Computed values

With PBEsol, we obtain for a P dopant on an In site in chalcopyrite AgInS2 [I-42d] (1 in 8) a ΔE_sub of 2.4 eV. Calculations on a Zr dopant on a Ti site (site 4 of 4) in tetragonal Hf2Ti4NbN7 [I4mm] (12.5% Zr) with r2SCAN yield a lattice parameter along the a axis of 3.105 Å, a lattice parameter c of 30.76 Å, a mean dopant-site bond length (CN = 6) of 2.234 Å and a relative variation of the volume per atom of 1.722 %. With r2SCAN, we obtain for tetragonal ZrTiFe2 [P4/mmm] a calculated Eg of 0.0 eV. With PET-OMat-S (machine-learned potential), we obtain for a neutral missing Nb atom in monoclinic LaNb2Ni9 [C2/m] (36-atom cell, from the pure elements) a defect formation energy of 2.1 eV. Calculations on a sheet of orthorhombic CrSeBr [Pmmn] (2 layers) with rVV10 yield a magnetic moment of 1.0 μ_B/atom. With r2SCAN, we obtain for Ti2Co [I4/mmm] (remark: doubtful: it includes the strain energy of another functional's geometry) a formation energy of -0.3 eV per atom. Calculations on In3Ga5Se8 [P3m1] with r2SCAN+D3(BJ) yield a lattice parameter along the a axis of 3.848 Å and a lattice parameter c of 32.86 Å. With HSE06, we obtain for a neutral missing Cu atom (next to 2 Cu, 3 In and 4 Sn) in orthorhombic Cu4In3Sn [Pmm2] (32-atom cell, from the pure elements) (remark: doubtful: it includes the strain energy of another functional's geometry) a defect formation energy of 0.4 eV. Calculations on the (110) surface of cubic Sc2RuIr [Fm-3m] (4.5 Å film) with PBEsol yield a vacuum work function of 4.2 eV. With PET-MAD-S 1.6 (machine-learned potential), we obtain for an As dopant on a P site in monoclinic YPt3P [Pm] (1 in 6) a ΔE_sub of 1.0 eV. With PBEsol, we obtain for a (100) film of Ca2CuFeO3S (about 8 Å thick, with Co for the outermost Fe) a magnetic moment of 0.5 μ_B/atom. With LDA, we obtain for a neutral missing Co atom in cubic VMnFeCo [F-43m] (32-atom cell) (remark: doubtful) a density of electronic states g(E) within roughly 0.4 eV on either side of the Fermi level of 0.914 states/eV per atom, a spin polarization near the Fermi level of -27.37 %, a total spin moment ms of the cell of 36.44 μB and a max. atomic spin moment ms of 2.287 μB. Calculations on a neutral missing Mg atom (site 1 of 5) in tetragonal Mg14InBi [P4/mmm] (32-atom cell) with r2SCAN yield a density of electronic states g(E) within roughly 0.4 eV on either side of the Fermi level of 0.369 states/eV per atom. Calculations on the (100) surface of orthorhombic CaFeO3 [Pnma] (10.5 Å film) with mBEEF yield a vacuum work function of 6.0 eV. Calculations on the (11-20) surface of InAlO3 [R3c] (10.3 Å film) with PBEsol+D3(BJ) (remark: doubtful: it includes the strain energy of another functional's geometry) yield a specific surface energy of 2.0 J m-2. With PBEsol+SOC, we obtain for tetragonal Ba2UMnS5O [I4mm] a max. atomic spin moment ms of 3.913 μB and a magnitude of the largest atomic orbital magnetic moment of 0.631 μB.